Relaxed structures from a DFT study of interstitial As at the 30° Shockley partial in Si (Fd-3m)

They can include metastable forms and reference structures, such as a clean host or a free molecule. Learned potentials proposed many of the starting structures, and made any amorphous part.

The defect in the perfect supercell (AsSi576, charge +3), relaxed in r2SCAN:
577
Lattice="20.0042 -18.8602 0 20.0042 18.8602 0 0 0 15.3993" pbc="T T T"
Si 20.002 -16.501 0
Si 22.225 -15.72 0
Si 15.558 -13.354 0
Si 22.218 -13.363 0
Si 17.781 -12.571 0
Si 24.441 -12.581 0.003
Si 11.113 -10.214 -0.001
Si 17.778 -10.215 0
Si 24.425 -10.224 0.003
Si 13.336 -9.43 -0.001
Si 20 -9.43 0
Si 26.644 -9.426 0.023
Si 13.335 -7.074 -0.001
Si 19.999 -7.074 0
Si 8.892 -6.289 -0.001
Si 15.557 -6.289 0
Si 22.22 -6.285 0.001
Si 28.869 -6.261 0.034
Si 8.89 -3.933 -0.001
Si 15.558 -3.933 0
Si 22.221 -3.928 0
Si 35.57 -3.903 0.01
Si 11.113 -3.15 0
Si 4.448 -3.145 -0.001
Si 17.78 -3.148 0
Si 24.442 -3.139 0.001
Si 31.098 -3.109 0.031
Si 4.444 -0.789 0
Si 11.112 -0.794 0
Si 17.783 -0.791 0
Si 24.446 -0.782 -0.001
Si 31.115 -0.751 0.003
Si 37.788 -0.776 0.001
Si 0.004 0.003 0
Si 6.667 -0.008 0
Si 13.336 -0.013 0
Si 20.004 -0.004 0
Si 26.667 0.007 0.001
Si 33.343 0.015 0.004
Si 6.66 2.348 0.001
Si 13.338 2.344 0.002
Si 20.008 2.353 0
Si 26.672 2.364 0
Si 33.341 2.371 0
Si 8.887 3.123 0.001
Si 15.562 3.123 -0.001
Si 22.229 3.141 -0.001
Si 28.893 3.15 0
Si 35.565 3.15 0.001
Si 8.873 5.481 0.008
Si 15.577 5.481 0.007
Si 22.232 5.498 0
Si 28.895 5.506 -0.001
Si 11.109 6.23 0.002
Si 17.794 6.275 -0.001
Si 24.453 6.287 -0.001
Si 31.118 6.29 -0.001
Si 17.798 8.631 0.006
Si 24.453 8.643 -0.001
Si 26.675 9.43 -0.001
Si 20.013 11.787 0.002
Si 26.673 11.787 -0.001
Si 15.602 12.599 0
Si 22.235 12.575 -0.001
Si 22.23 14.931 0
Si 17.796 15.727 0
Si 11.08 8.586 0.056
Si 13.392 9.392 0.093
Si 13.383 11.811 0.077
Si 18.893 -15.714 1.925
Si 18.889 -13.358 1.925
Si 25.551 -13.368 1.927
Si 14.447 -12.57 1.925
Si 21.112 -12.574 1.926
Si 14.446 -10.214 1.925
Si 21.106 -10.218 1.925
Si 27.767 -10.231 1.93
Si 10.003 -9.43 1.924
Si 16.669 -9.43 1.925
Si 23.327 -9.43 1.93
Si 10.002 -7.073 1.924
Si 16.668 -7.074 1.925
Si 23.33 -7.073 1.924
Si 29.996 -7.061 1.939
Si 12.224 -6.289 1.924
Si 18.89 -6.288 1.925
Si 25.552 -6.281 1.93
Si 5.557 -3.931 1.924
Si 12.224 -3.933 1.925
Si 18.891 -3.932 1.924
Si 25.553 -3.924 1.925
Si 32.237 -3.902 1.933
Si 7.78 -3.148 1.924
Si 14.447 -3.15 1.925
Si 21.112 -3.144 1.925
Si 27.773 -3.133 1.932
Si 34.459 -3.125 1.934
Si 1.112 -0.784 1.925
Si 7.777 -0.792 1.925
Si 14.448 -0.793 1.925
Si 21.115 -0.787 1.924
Si 27.78 -0.775 1.924
Si 34.455 -0.769 1.928
Si 3.335 -0.002 1.925
Si 10.001 -0.011 1.925
Si 16.671 -0.009 1.924
Si 23.336 0.001 1.925
Si 30 0.015 1.932
Si 36.679 0.008 1.926
Si 9.998 2.345 1.928
Si 16.676 2.347 1.926
Si 3.33 2.354 1.925
Si 23.34 2.357 1.924
Si 30.005 2.371 1.926
Si 36.675 2.365 1.925
Si 5.553 3.136 1.926
Si 12.223 3.122 1.926
Si 18.896 3.136 1.924
Si 25.56 3.146 1.925
Si 32.229 3.151 1.926
Si 12.225 5.48 1.94
Si 18.902 5.493 1.927
Si 25.563 5.502 1.924
Si 32.229 5.507 1.925
Si 14.454 6.238 1.932
Si 7.77 6.274 1.932
Si 21.122 6.284 1.924
Si 27.784 6.289 1.924
Si 21.123 8.64 1.925
Si 27.785 8.645 1.924
Si 16.705 9.434 1.93
Si 23.344 9.43 1.923
Si 16.681 11.789 1.939
Si 23.342 11.786 1.925
Si 18.905 12.579 1.924
Si 25.564 12.573 1.924
Si 18.898 14.936 1.927
Si 21.122 15.719 1.924
Si 29.981 -9.414 1.96
Si 32.208 -6.26 1.96
Si 14.512 8.587 2.025
Si 20.003 -16.501 3.85
Si 22.225 -15.718 3.85
Si 15.557 -13.355 3.849
Si 22.221 -13.362 3.85
Si 17.78 -12.572 3.85
Si 11.113 -10.214 3.849
Si 17.778 -10.216 3.85
Si 24.441 -10.221 3.85
Si 13.335 -9.43 3.849
Si 13.335 -7.073 3.849
Si 20.001 -7.074 3.849
Si 8.891 -6.289 3.849
Si 15.558 -6.289 3.85
Si 8.89 -3.933 3.849
Si 15.558 -3.933 3.849
Si 22.223 -3.929 3.849
Si 4.448 -3.145 3.849
Si 11.113 -3.15 3.849
Si 17.78 -3.148 3.849
Si 4.444 -0.788 3.85
Si 11.112 -0.793 3.85
Si 17.783 -0.792 3.849
Si 24.447 -0.783 3.849
Si 0.003 0.003 3.85
Si 6.667 -0.006 3.85
Si 13.335 -0.011 3.85
Si 20.004 -0.004 3.849
Si 20.008 2.353 3.849
Si 26.672 2.362 3.849
Si 33.341 2.367 3.85
Si 22.229 3.141 3.849
Si 35.564 3.149 3.85
Si 22.232 5.498 3.849
Si 28.895 5.506 3.85
Si 24.452 6.287 3.849
Si 31.117 6.29 3.849
Si 24.453 8.643 3.848
Si 26.674 9.431 3.849
Si 26.673 11.787 3.849
Si 22.232 12.575 3.849
Si 22.229 14.931 3.85
Si 24.444 -12.577 3.851
Si 20 -9.43 3.851
Si 26.663 -9.429 3.855
Si 26.663 -7.073 3.851
Si 22.222 -6.286 3.85
Si 28.88 -6.275 3.862
Si 28.891 -3.919 3.852
Si 35.571 -3.919 3.854
Si 24.444 -3.14 3.851
Si 31.111 -3.131 3.857
Si 31.119 -0.773 3.85
Si 37.789 -0.779 3.85
Si 26.668 0.005 3.85
Si 33.341 0.01 3.852
Si 13.338 2.346 3.852
Si 6.663 2.35 3.85
Si 8.886 3.132 3.851
Si 15.562 3.124 3.852
Si 28.893 3.15 3.851
Si 8.884 5.488 3.854
Si 15.573 5.479 3.862
Si 11.105 6.273 3.854
Si 17.79 6.278 3.85
Si 11.114 8.628 3.86
Si 17.8 8.635 3.86
Si 13.326 9.434 3.872
Si 20.018 9.431 3.85
Si 13.351 11.79 3.86
Si 20.01 11.787 3.851
Si 15.567 12.585 3.855
Si 17.789 15.724 3.851
Si 18.893 -15.715 5.774
Si 18.89 -13.358 5.774
Si 25.554 -13.366 5.774
Si 14.447 -12.571 5.774
Si 21.113 -12.574 5.774
Si 14.446 -10.214 5.774
Si 21.111 -10.218 5.774
Si 27.776 -10.225 5.774
Si 10.002 -9.43 5.774
Si 16.668 -9.43 5.774
Si 23.334 -9.43 5.774
Si 29.994 -9.428 5.774
Si 10.002 -7.073 5.774
Si 16.669 -7.074 5.774
Si 23.332 -7.074 5.774
Si 30.005 -7.072 5.774
Si 12.224 -6.289 5.774
Si 18.891 -6.288 5.774
Si 25.552 -6.283 5.774
Si 32.222 -6.276 5.774
Si 5.557 -3.931 5.774
Si 12.224 -3.933 5.774
Si 18.891 -3.932 5.774
Si 25.556 -3.926 5.774
Si 32.234 -3.919 5.774
Si 7.78 -3.148 5.774
Si 14.446 -3.149 5.774
Si 21.113 -3.144 5.774
Si 27.775 -3.134 5.774
Si 34.454 -3.132 5.774
Si 1.112 -0.784 5.774
Si 7.778 -0.791 5.774
Si 14.448 -0.793 5.774
Si 21.115 -0.787 5.774
Si 27.782 -0.778 5.774
Si 34.455 -0.775 5.774
Si 3.335 -0.002 5.774
Si 10 -0.009 5.774
Si 16.671 -0.012 5.774
Si 23.336 0.001 5.774
Si 30.003 0.008 5.774
Si 36.678 0.007 5.774
Si 9.999 2.347 5.774
Si 16.678 2.343 5.774
Si 3.331 2.355 5.774
Si 23.34 2.357 5.774
Si 30.006 2.365 5.774
Si 36.675 2.363 5.774
Si 5.553 3.137 5.774
Si 12.222 3.13 5.774
Si 18.896 3.136 5.774
Si 25.56 3.145 5.774
Si 32.228 3.15 5.774
Si 12.226 5.487 5.774
Si 18.902 5.493 5.774
Si 25.563 5.502 5.774
Si 32.228 5.506 5.774
Si 7.771 6.279 5.774
Si 14.446 6.273 5.774
Si 21.122 6.284 5.774
Si 27.784 6.29 5.774
Si 14.463 8.63 5.774
Si 21.126 8.64 5.774
Si 27.784 8.646 5.774
Si 16.679 9.433 5.774
Si 23.346 9.431 5.774
Si 16.681 11.789 5.774
Si 23.34 11.787 5.774
Si 18.902 12.579 5.774
Si 25.563 12.573 5.774
Si 18.899 14.935 5.774
Si 21.121 15.719 5.774
Si 20.003 -16.501 7.699
Si 22.226 -15.718 7.699
Si 15.557 -13.355 7.699
Si 22.221 -13.362 7.699
Si 17.78 -12.572 7.699
Si 24.444 -12.577 7.697
Si 11.113 -10.214 7.699
Si 17.778 -10.216 7.699
Si 24.441 -10.221 7.699
Si 13.335 -9.43 7.699
Si 20 -9.43 7.697
Si 26.663 -9.429 7.693
Si 13.335 -7.073 7.699
Si 20.001 -7.074 7.699
Si 26.664 -7.073 7.697
Si 8.891 -6.289 7.699
Si 15.558 -6.289 7.699
Si 22.223 -6.286 7.699
Si 28.88 -6.275 7.686
Si 8.89 -3.933 7.699
Si 15.558 -3.933 7.699
Si 22.223 -3.929 7.699
Si 28.891 -3.919 7.696
Si 35.571 -3.919 7.694
Si 4.448 -3.145 7.699
Si 11.113 -3.15 7.699
Si 17.78 -3.148 7.699
Si 24.444 -3.14 7.697
Si 31.111 -3.131 7.691
Si 4.444 -0.788 7.699
Si 11.112 -0.793 7.698
Si 17.783 -0.792 7.699
Si 24.448 -0.783 7.699
Si 31.119 -0.773 7.697
Si 37.789 -0.779 7.698
Si 0.003 0.003 7.698
Si 6.667 -0.006 7.699
Si 13.335 -0.011 7.699
Si 20.004 -0.004 7.699
Si 26.668 0.005 7.697
Si 33.341 0.01 7.696
Si 13.338 2.346 7.696
Si 6.663 2.35 7.698
Si 20.008 2.353 7.699
Si 26.672 2.362 7.699
Si 33.341 2.367 7.698
Si 8.886 3.131 7.697
Si 15.562 3.124 7.696
Si 22.229 3.142 7.699
Si 28.893 3.15 7.697
Si 35.564 3.149 7.698
Si 8.884 5.488 7.695
Si 15.573 5.479 7.686
Si 22.232 5.498 7.698
Si 28.895 5.506 7.698
Si 11.105 6.273 7.693
Si 17.79 6.278 7.698
Si 24.453 6.287 7.699
Si 31.117 6.29 7.699
Si 11.114 8.628 7.688
Si 17.8 8.635 7.687
Si 24.453 8.643 7.699
Si 13.326 9.434 7.676
Si 20.018 9.431 7.697
Si 26.674 9.431 7.699
Si 13.351 11.789 7.688
Si 20.01 11.787 7.697
Si 26.673 11.787 7.699
Si 15.567 12.585 7.693
Si 22.232 12.575 7.699
Si 22.23 14.931 7.698
Si 17.789 15.724 7.697
Si 14.512 8.587 9.523
Si 18.893 -15.714 9.623
Si 18.889 -13.358 9.623
Si 25.551 -13.368 9.621
Si 14.447 -12.57 9.623
Si 21.112 -12.574 9.623
Si 14.446 -10.214 9.624
Si 21.106 -10.218 9.623
Si 27.767 -10.23 9.618
Si 10.003 -9.43 9.624
Si 16.669 -9.43 9.623
Si 23.327 -9.429 9.618
Si 29.981 -9.414 9.589
Si 10.002 -7.073 9.624
Si 16.668 -7.074 9.624
Si 23.331 -7.073 9.625
Si 29.996 -7.061 9.609
Si 12.225 -6.289 9.624
Si 18.89 -6.288 9.624
Si 25.552 -6.281 9.618
Si 32.209 -6.26 9.588
Si 5.557 -3.931 9.623
Si 12.224 -3.933 9.624
Si 18.891 -3.932 9.624
Si 25.554 -3.924 9.624
Si 32.237 -3.903 9.614
Si 7.78 -3.148 9.624
Si 14.447 -3.15 9.624
Si 21.112 -3.144 9.623
Si 27.773 -3.133 9.616
Si 34.459 -3.126 9.614
Si 1.112 -0.784 9.623
Si 7.777 -0.792 9.623
Si 14.448 -0.793 9.623
Si 21.115 -0.787 9.624
Si 27.78 -0.775 9.623
Si 34.455 -0.769 9.62
Si 3.335 -0.002 9.623
Si 10.001 -0.012 9.623
Si 16.671 -0.009 9.624
Si 23.336 0.001 9.623
Si 30 0.015 9.616
Si 36.679 0.008 9.622
Si 9.998 2.345 9.62
Si 16.676 2.347 9.621
Si 3.33 2.354 9.623
Si 23.34 2.358 9.623
Si 30.005 2.371 9.622
Si 36.675 2.365 9.623
Si 5.553 3.136 9.622
Si 12.223 3.122 9.622
Si 18.896 3.136 9.623
Si 25.56 3.146 9.623
Si 32.229 3.151 9.622
Si 12.225 5.48 9.608
Si 18.902 5.493 9.621
Si 25.563 5.502 9.623
Si 32.229 5.507 9.623
Si 14.454 6.238 9.615
Si 7.77 6.274 9.616
Si 21.122 6.284 9.623
Si 27.784 6.289 9.623
Si 21.123 8.64 9.622
Si 27.785 8.645 9.624
Si 16.705 9.434 9.617
Si 23.344 9.43 9.624
Si 16.681 11.789 9.609
Si 23.342 11.786 9.623
Si 18.905 12.579 9.623
Si 25.564 12.573 9.624
Si 18.898 14.936 9.62
Si 21.122 15.719 9.623
Si 20.002 -16.501 11.548
Si 22.225 -15.72 11.548
Si 15.558 -13.354 11.549
Si 22.218 -13.363 11.548
Si 17.781 -12.572 11.549
Si 24.441 -12.581 11.545
Si 11.113 -10.214 11.549
Si 17.778 -10.215 11.549
Si 24.425 -10.224 11.546
Si 13.336 -9.43 11.549
Si 20 -9.43 11.548
Si 26.644 -9.427 11.525
Si 13.335 -7.073 11.549
Si 19.999 -7.074 11.549
Si 8.892 -6.289 11.549
Si 15.557 -6.289 11.549
Si 22.22 -6.285 11.548
Si 28.87 -6.262 11.514
Si 8.89 -3.933 11.549
Si 15.558 -3.933 11.549
Si 22.221 -3.928 11.549
Si 35.57 -3.903 11.537
Si 11.113 -3.15 11.549
Si 4.448 -3.145 11.549
Si 17.78 -3.148 11.549
Si 24.442 -3.139 11.547
Si 31.098 -3.11 11.517
Si 4.444 -0.789 11.548
Si 11.112 -0.794 11.548
Si 17.783 -0.791 11.548
Si 24.446 -0.782 11.549
Si 31.115 -0.752 11.545
Si 37.788 -0.776 11.547
Si 0.004 0.003 11.548
Si 6.667 -0.008 11.548
Si 13.336 -0.013 11.548
Si 20.004 -0.004 11.549
Si 26.667 0.007 11.547
Si 33.343 0.014 11.544
Si 6.66 2.348 11.547
Si 13.338 2.343 11.546
Si 20.008 2.353 11.548
Si 26.672 2.364 11.548
Si 33.341 2.371 11.548
Si 8.887 3.123 11.547
Si 15.562 3.123 11.549
Si 22.229 3.141 11.548
Si 28.893 3.15 11.548
Si 35.565 3.15 11.548
Si 8.873 5.481 11.54
Si 15.577 5.481 11.541
Si 22.232 5.498 11.548
Si 28.895 5.506 11.549
Si 11.109 6.23 11.546
Si 17.794 6.275 11.549
Si 24.453 6.287 11.549
Si 31.118 6.29 11.549
Si 11.081 8.586 11.493
Si 17.798 8.631 11.542
Si 24.453 8.643 11.548
Si 13.392 9.392 11.454
Si 20.017 9.431 11.549
Si 26.675 9.43 11.549
Si 13.384 11.811 11.471
Si 20.013 11.787 11.546
Si 26.674 11.787 11.548
Si 15.602 12.599 11.547
Si 22.235 12.575 11.548
Si 22.23 14.931 11.548
Si 17.796 15.727 11.547
Si 26.651 -7.071 11.552
Si 28.881 -3.904 11.55
Si 18.895 -15.713 13.474
Si 18.89 -13.356 13.474
Si 25.536 -13.378 13.474
Si 14.447 -12.57 13.474
Si 21.113 -12.574 13.474
Si 27.655 -10.273 13.474
Si 14.446 -10.214 13.474
Si 21.107 -10.217 13.474
Si 29.889 -9.47 13.473
Si 10.003 -9.43 13.474
Si 16.668 -9.43 13.474
Si 23.328 -9.428 13.474
Si 10.002 -7.074 13.474
Si 16.668 -7.073 13.474
Si 23.326 -7.072 13.474
Si 29.915 -7.049 13.474
Si 12.225 -6.289 13.474
Si 18.89 -6.288 13.474
Si 25.545 -6.278 13.474
As 32.229 -6.19 13.473
Si 5.557 -3.931 13.474
Si 12.224 -3.933 13.474
Si 18.891 -3.931 13.474
Si 25.549 -3.922 13.474
Si 32.23 -3.745 13.473
Si 7.78 -3.149 13.474
Si 14.447 -3.15 13.474
Si 21.111 -3.144 13.474
Si 27.767 -3.127 13.474
Si 34.49 -3.11 13.473
Si 1.111 -0.785 13.474
Si 7.777 -0.792 13.474
Si 14.448 -0.793 13.474
Si 21.115 -0.787 13.474
Si 27.778 -0.771 13.473
Si 34.458 -0.752 13.474
Si 3.335 -0.004 13.474
Si 10.001 -0.013 13.474
Si 16.671 -0.01 13.474
Si 23.335 0.001 13.474
Si 29.999 0.014 13.474
Si 36.686 0.014 13.474
Si 9.997 2.344 13.474
Si 16.677 2.346 13.473
Si 3.325 2.351 13.474
Si 23.339 2.358 13.473
Si 30.005 2.37 13.473
Si 36.675 2.37 13.474
Si 5.55 3.127 13.474
Si 12.224 3.113 13.474
Si 18.897 3.135 13.473
Si 25.56 3.146 13.474
Si 32.229 3.151 13.474
Si 12.225 5.471 13.473
Si 18.904 5.491 13.473
Si 25.563 5.502 13.473
Si 32.229 5.507 13.474
Si 7.764 6.238 13.474
Si 14.452 6.231 13.473
Si 21.123 6.283 13.473
Si 27.784 6.289 13.474
Si 14.515 8.587 13.473
Si 21.124 8.639 13.473
Si 27.785 8.646 13.473
Si 16.715 9.446 13.473
Si 23.345 9.43 13.473
Si 12.218 9.965 13.474
Si 16.692 11.799 13.473
Si 23.342 11.786 13.473
Si 18.916 12.583 13.473
Si 25.564 12.572 13.474
Si 18.9 14.939 13.473
Si 21.124 15.72 13.473
Si 26.651 -7.071 15.396
Si 28.881 -3.904 15.397
Si 20.018 9.431 15.397
